Simulation summary

## RbCu4Sn2 (R-3m)
r²SCAN results
net moment: 0.00 μB per atom